DFT results

[r2SCAN with half a core hole] a-Ga-Zn-O (cation ratio Ga:Zn = 5:1), O atom (neighbours Ga at 1.86 Å (which has 4 O), Ga at 1.87 Å (5 O), Ga at 1.87 Å (5 O)), quenched, defect-free, sample ID 1, 1 eV broadening applied, energy calibrant: measured ZnO peak (remark: such values missed their lab check; a learned potential made the glass): leading-edge position of the O K-edge XAS at σ_abs = 0.25 Mb = 533.52 eV, E_centroid (O K-edge XAS, 528–548 eV) = 539.41 eV, 1st peak energy in O K-XANES (of 2 peaks) = 538.3 eV, energy of the 2nd of 2 maxima in the oxygen K-edge X-ray absorption spectrum = 544.7 eV
[r2SCAN with half a core hole] a-In-Ga-O (cation ratio In:Ga = 1:5), O atom (neighbours Ga at 1.86 Å (which has 4 O), Ga at 1.94 Å (6 O), In at 2.13 Å (6 O)), quenched, defect-free, sample ID 8, 1 eV broadening applied, energy calibrant: measured ZnO peak (remark: such values missed their lab check; a learned potential made the glass): leading-edge position of the O K-edge XAS at σ_abs = 0.25 Mb = 531.99 eV, E_centroid (O K-edge XAS, 528–548 eV) = 539.20 eV, 1st peak energy in O K-XANES (of 4 peaks) = 534.0 eV, energy of the 2nd of 4 maxima in the oxygen K-edge X-ray absorption spectrum = 538.6 eV, hν at O K-edge XAS peak 3 of 4 = 543.8 eV, O K-edge NEXAFS peak position (4th of 4) = 547.1 eV
[r2SCAN with half a core hole] amorphous In-Ga-Zn oxide (In:Ga:Zn = 1:4:1), O atom (neighbours Ga at 1.94 Å (which has 4 O), Ga at 1.95 Å (4 O), Ga at 2.06 Å (5 O), Zn at 2.31 Å (5 O)), defect-free, quenched sample 1, 1 eV broadening, energy scale calibrated to ZnO's measured peak (remark: such values missed their lab check; a learned potential made the glass): leading-edge position of the O K-edge XAS at σ_abs = 0.25 Mb = 532.98 eV, E_centroid (O K-edge XAS, 528–548 eV) = 538.77 eV, O K-edge absorption peak energy (single peak) = 534.7 eV
[LAK with a full core hole on r2SCAN geometries] a-Ga-Zn-O (cation ratio Ga:Zn = 2:1), O atom (neighbours Ga at 1.91 Å (which has 4 O), Ga at 1.97 Å (4 O), Ga at 2.09 Å (5 O), Zn at 2.25 Å (4 O); 2.0 Å from the defect) at an O vacancy (charge +2; the missing O was bonded to 2 Ga and 1 Zn; nearest metals Zn at 1.9 Å, Ga at 1.9 Å, Ga at 3.0 Å, Zn at 3.3 Å and Ga at 3.5 Å), spectrum broadened by 1 eV, photon energies calibrated using the experimental ZnO peak (remark: such values missed their lab check; a learned potential made the glass): leading-edge position of the O K-edge XAS at σ_abs = 0.25 Mb = 531.95 eV, E_centroid (O K-edge XAS, 528–548 eV) = 538.47 eV, 1st peak energy in O K-XANES (of 2 peaks) = 534.0 eV, energy of the 2nd of 2 maxima in the oxygen K-edge X-ray absorption spectrum = 537.5 eV
[LAK with a full core hole on r2SCAN geometries] a-InGaZnO4 (low density, 4.75 g/cc), O atom (neighbours Ga at 1.84 Å (which has 4 O), In at 2.11 Å (6 O), In at 2.20 Å (5 O)), quenched, defect-free, sample ID 7, 1 eV broadening applied, energy calibrant: measured ZnO peak (remark: such values missed their lab check; a learned potential made the glass): leading-edge position of the O K-edge XAS at σ_abs = 0.25 Mb = 531.82 eV, E_centroid (O K-edge XAS, 528–548 eV) = 538.30 eV, 1st peak energy in O K-XANES (of 3 peaks) = 533.4 eV, energy of the 2nd of 3 maxima in the oxygen K-edge X-ray absorption spectrum = 537.5 eV, hν at O K-edge XAS peak 3 of 3 = 544.0 eV
[r2SCAN with a full core hole] a-In-Zn-O (cation ratio In:Zn = 1:3), O atom (of a hydroxyl; neighbours Zn at 2.04 Å (which has 4 O), Zn at 2.05 Å (4 O), In at 2.21 Å (6 O); H at 1.005 Å; 1.01 Å from the defect) at interstitial H (charge +1; as a hydroxyl; nearest metals Zn at 2.3 Å, Zn at 2.4 Å, In at 2.7 Å, Zn at 2.9 Å and Zn at 3.2 Å), spectrum broadened by 1 eV, photon energies calibrated using the experimental ZnO peak (remark: such values missed their lab check; a learned potential made the glass; includes a lasting rearrangement of the glass): leading-edge position of the O K-edge XAS at σ_abs = 0.25 Mb = 533.42 eV, E_centroid (O K-edge XAS, 528–548 eV) = 539.70 eV, 1st peak energy in O K-XANES (of 3 peaks) = 537.7 eV, energy of the 2nd of 3 maxima in the oxygen K-edge X-ray absorption spectrum = 540.0 eV, hν at O K-edge XAS peak 3 of 3 = 547.2 eV
[LAK with a full core hole on r2SCAN geometries] a-In–Ga–Zn–O with cation ratio In:Ga:Zn = 2:3:1, O atom (neighbours Ga at 1.83 Å (which has 4 O), In at 2.07 Å (6 O), In at 2.19 Å (5 O)), quenched, defect-free, sample ID 6, 1 eV broadening applied, energy calibrant: measured ZnO peak (remark: such values missed their lab check; a learned potential made the glass): leading-edge position of the O K-edge XAS at σ_abs = 0.25 Mb = 531.63 eV, E_centroid (O K-edge XAS, 528–548 eV) = 538.58 eV, 1st peak energy in O K-XANES (of 4 peaks) = 534.6 eV, energy of the 2nd of 4 maxima in the oxygen K-edge X-ray absorption spectrum = 538.6 eV, hν at O K-edge XAS peak 3 of 4 = 541.4 eV, O K-edge NEXAFS peak position (4th of 4) = 544.3 eV
[LAK with a full core hole on r2SCAN geometries] amorphous In-Ga-Zn oxide (In:Ga:Zn = 3:2:1), O atom (neighbours Ga at 1.86 Å (which has 4 O), Ga at 1.88 Å (4 O), In at 2.07 Å (5 O)), defect-free, quenched sample 2, 1 eV broadening, energy scale calibrated to ZnO's measured peak (remark: such values missed their lab check; a learned potential made the glass): leading-edge position of the O K-edge XAS at σ_abs = 0.25 Mb = 532.74 eV, E_centroid (O K-edge XAS, 528–548 eV) = 538.58 eV, 1st peak energy in O K-XANES (of 2 peaks) = 534.6 eV, energy of the 2nd of 2 maxima in the oxygen K-edge X-ray absorption spectrum = 539.2 eV
[r2SCAN with a full core hole] a-In–Ga–Zn–O with cation ratio In:Ga:Zn = 2:1:3, O atom (neighbours Zn at 1.94 Å (which has 5 O), Zn at 1.94 Å (4 O), In at 2.15 Å (6 O), In at 2.28 Å (5 O)), quenched, defect-free, sample ID 4, 1 eV broadening applied, energy calibrant: measured ZnO peak (remark: such values missed their lab check; a learned potential made the glass): leading-edge position of the O K-edge XAS at σ_abs = 0.25 Mb = 531.87 eV, E_centroid (O K-edge XAS, 528–548 eV) = 538.57 eV, 1st peak energy in O K-XANES (of 2 peaks) = 533.3 eV, energy of the 2nd of 2 maxima in the oxygen K-edge X-ray absorption spectrum = 537.4 eV
[r2SCAN with half a core hole] a-In-Ga-O (cation ratio In:Ga = 1:1), O atom (of a hydroxyl; neighbours In at 2.16 Å (which has 5 O), In at 2.36 Å (6 O); H at 0.976 Å; 0.98 Å from the defect) at interstitial H (charge +1; as a hydroxyl; nearest metals In at 2.6 Å, In at 2.6 Å, In at 3.0 Å, In at 3.4 Å and In at 3.4 Å), spectrum broadened by 1 eV, photon energies calibrated using the experimental ZnO peak (remark: such values missed their lab check; a learned potential made the glass): leading-edge position of the O K-edge XAS at σ_abs = 0.25 Mb = 533.24 eV, E_centroid (O K-edge XAS, 528–548 eV) = 539.33 eV, 1st peak energy in O K-XANES (of 2 peaks) = 536.7 eV, energy of the 2nd of 2 maxima in the oxygen K-edge X-ray absorption spectrum = 538.8 eV
[LAK with a full core hole on r2SCAN geometries] a-In-Ga-O (cation ratio In:Ga = 1:2), O atom (neighbours Ga at 1.84 Å (which has 4 O), In at 2.08 Å (5 O), In at 2.27 Å (5 O)), quenched, defect-free, sample ID 7, 1 eV broadening applied, energy calibrant: measured ZnO peak (remark: such values missed their lab check; a learned potential made the glass): leading-edge position of the O K-edge XAS at σ_abs = 0.25 Mb = 531.31 eV, E_centroid (O K-edge XAS, 528–548 eV) = 538.44 eV, 1st peak energy in O K-XANES (of 3 peaks) = 533.1 eV, energy of the 2nd of 3 maxima in the oxygen K-edge X-ray absorption spectrum = 537.9 eV, hν at O K-edge XAS peak 3 of 3 = 542.3 eV
[LAK with a full core hole on r2SCAN geometries] amorphous In-Zn oxide (In:Zn = 1:2), O atom (neighbours Zn at 1.96 Å (which has 4 O), Zn at 2.00 Å (4 O), Zn at 2.12 Å (5 O), In at 2.23 Å (6 O)), defect-free, quenched sample 4, 1 eV broadening, energy scale calibrated to ZnO's measured peak (remark: such values missed their lab check; a learned potential made the glass): leading-edge position of the O K-edge XAS at σ_abs = 0.25 Mb = 531.99 eV, E_centroid (O K-edge XAS, 528–548 eV) = 538.21 eV, 1st peak energy in O K-XANES (of 2 peaks) = 533.9 eV, energy of the 2nd of 2 maxima in the oxygen K-edge X-ray absorption spectrum = 538.0 eV
[LAK with a full core hole on r2SCAN geometries] a-In–Ga–Zn–O with cation ratio In:Ga:Zn = 10:1:1, O atom (neighbours Ga at 1.87 Å (which has 4 O), Zn at 1.89 Å (4 O), In at 2.24 Å (5 O), In at 2.55 Å (5 O)), quenched, defect-free, sample ID 7, 1 eV broadening applied, energy calibrant: measured ZnO peak (remark: such values missed their lab check; a learned potential made the glass): leading-edge position of the O K-edge XAS at σ_abs = 0.25 Mb = 531.91 eV, E_centroid (O K-edge XAS, 528–548 eV) = 538.52 eV, 1st peak energy in O K-XANES (of 3 peaks) = 533.8 eV, energy of the 2nd of 3 maxima in the oxygen K-edge X-ray absorption spectrum = 537.8 eV, hν at O K-edge XAS peak 3 of 3 = 544.4 eV
[r2SCAN with half a core hole] amorphous Ga-Zn oxide (Ga:Zn = 1:2), O atom (neighbours Ga at 1.85 Å (which has 4 O), Zn at 2.02 Å (4 O), Zn at 2.03 Å (4 O), Zn at 2.20 Å (4 O); 2.89 Å from the defect) at an O vacancy (charge 0; the missing O was bonded to 2 Ga and 1 Zn; nearest metals Ga at 1.5 Å, Ga at 1.6 Å, Zn at 2.0 Å, Zn at 2.7 Å and Zn at 3.6 Å), 1 eV broadening, energy scale calibrated to ZnO's measured peak (remark: such values missed their lab check; a learned potential made the glass): leading-edge position of the O K-edge XAS at σ_abs = 0.25 Mb = 531.82 eV, E_centroid (O K-edge XAS, 528–548 eV) = 538.94 eV, 1st peak energy in O K-XANES (of 3 peaks) = 534.0 eV, energy of the 2nd of 3 maxima in the oxygen K-edge X-ray absorption spectrum = 537.1 eV, hν at O K-edge XAS peak 3 of 3 = 543.3 eV
[r2SCAN with a full core hole] a-In–Ga–Zn–O with cation ratio In:Ga:Zn = 1:1:2, O atom (neighbours Zn at 1.90 Å (which has 4 O), Zn at 1.92 Å (4 O), Zn at 1.97 Å (4 O), Zn at 2.05 Å (4 O)), quenched, defect-free, sample ID 5, 1 eV broadening applied, energy calibrant: measured ZnO peak (remark: such values missed their lab check; a learned potential made the glass): leading-edge position of the O K-edge XAS at σ_abs = 0.25 Mb = 532.33 eV, E_centroid (O K-edge XAS, 528–548 eV) = 538.87 eV, 1st peak energy in O K-XANES (of 3 peaks) = 534.6 eV, energy of the 2nd of 3 maxima in the oxygen K-edge X-ray absorption spectrum = 536.5 eV, hν at O K-edge XAS peak 3 of 3 = 545.4 eV
[LAK with a full core hole on r2SCAN geometries] a-In–Ga–Zn–O with cation ratio In:Ga:Zn = 1:3:2, O atom (of a hydroxyl; neighbours Ga at 1.95 Å (which has 4 O), Zn at 2.00 Å (5 O), Zn at 2.22 Å (4 O); H at 1.003 Å; 1.0 Å from the defect) at interstitial H (charge +1; as a hydroxyl; nearest metals Ga at 2.3 Å, Zn at 2.4 Å, Zn at 2.5 Å, Zn at 2.7 Å and Ga at 2.9 Å), spectrum broadened by 1 eV, photon energies calibrated using the experimental ZnO peak (remark: such values missed their lab check; a learned potential made the glass; includes a lasting rearrangement of the glass): leading-edge position of the O K-edge XAS at σ_abs = 0.25 Mb = 534.05 eV, E_centroid (O K-edge XAS, 528–548 eV) = 539.83 eV, 1st peak energy in O K-XANES (of 3 peaks) = 536.1 eV, energy of the 2nd of 3 maxima in the oxygen K-edge X-ray absorption spectrum = 539.8 eV, hν at O K-edge XAS peak 3 of 3 = 546.5 eV
[LAK with a full core hole on r2SCAN geometries] non-crystalline In2O3, O atom (neighbours In at 2.10 Å (which has 4 O), In at 2.17 Å (5 O), In at 2.24 Å (6 O), In at 2.41 Å (5 O); 2.57 Å from the defect) at an O vacancy (charge +2; the missing O was bonded to 3 In; nearest metals In at 2.2 Å, In at 2.4 Å, In at 2.6 Å, In at 3.0 Å and In at 3.4 Å), spectrum broadened by 1 eV, photon energies calibrated using the experimental ZnO peak (remark: such values missed their lab check; a learned potential made the glass): leading-edge position of the O K-edge XAS at σ_abs = 0.25 Mb = 531.50 eV, E_centroid (O K-edge XAS, 528–548 eV) = 537.75 eV, O K-edge absorption peak energy (single peak) = 533.3 eV
[r2SCAN with half a core hole] amorphous In-Ga-Zn oxide (In:Ga:Zn = 3:1:1), O atom (neighbours In at 2.07 Å (which has 4 O), Zn at 2.08 Å (4 O), In at 2.16 Å (6 O), In at 2.21 Å (6 O)), defect-free, quenched sample 7, 1 eV broadening, energy scale calibrated to ZnO's measured peak (remark: such values missed their lab check; a learned potential made the glass): leading-edge position of the O K-edge XAS at σ_abs = 0.25 Mb = 531.46 eV, E_centroid (O K-edge XAS, 528–548 eV) = 538.57 eV, 1st peak energy in O K-XANES (of 3 peaks) = 534.1 eV, energy of the 2nd of 3 maxima in the oxygen K-edge X-ray absorption spectrum = 537.0 eV, hν at O K-edge XAS peak 3 of 3 = 539.6 eV
[LAK with a full core hole on r2SCAN geometries] a-In-Zn-O (cation ratio In:Zn = 5:1), O atom (neighbours Zn at 2.01 Å (which has 4 O), In at 2.04 Å (6 O), Zn at 2.07 Å (4 O), In at 2.11 Å (6 O)), quenched, defect-free, sample ID 6, 1 eV broadening applied, energy calibrant: measured ZnO peak (remark: such values missed their lab check; a learned potential made the glass): leading-edge position of the O K-edge XAS at σ_abs = 0.25 Mb = 531.79 eV, E_centroid (O K-edge XAS, 528–548 eV) = 538.44 eV, 1st peak energy in O K-XANES (of 3 peaks) = 533.4 eV, energy of the 2nd of 3 maxima in the oxygen K-edge X-ray absorption spectrum = 535.9 eV, hν at O K-edge XAS peak 3 of 3 = 539.3 eV
[LAK with a full core hole on r2SCAN geometries] a-In–Ga–Zn–O with cation ratio In:Ga:Zn = 2:2:1, O atom (of a hydroxyl; neighbours Ga at 1.86 Å (which has 4 O), In at 2.09 Å (6 O); H at 1.034 Å; 1.03 Å from the defect) at interstitial H (charge +1; as a hydroxyl; nearest metals Ga at 2.5 Å, Ga at 2.5 Å, In at 2.6 Å, Ga at 2.7 Å and In at 3.1 Å), spectrum broadened by 1 eV, photon energies calibrated using the experimental ZnO peak (remark: such values missed their lab check; a learned potential made the glass): leading-edge position of the O K-edge XAS at σ_abs = 0.25 Mb = 533.43 eV, E_centroid (O K-edge XAS, 528–548 eV) = 539.79 eV, 1st peak energy in O K-XANES (of 4 peaks) = 534.7 eV, energy of the 2nd of 4 maxima in the oxygen K-edge X-ray absorption spectrum = 537.4 eV, hν at O K-edge XAS peak 3 of 4 = 540.3 eV, O K-edge NEXAFS peak position (4th of 4) = 543.1 eV